GGA-PBE gives a 2D form of tantalum diselenide a density of states within about 0.2 eV of the Fermi energy of 0.811 states/eV per atom and an average in-plane Young's modulus Y2D of 86.03 N/m.
MACE-MPA-0 (machine-learned potential) gives Sr2HfNbO6 [P4/mmm] a bulk modulus of 160 GPa.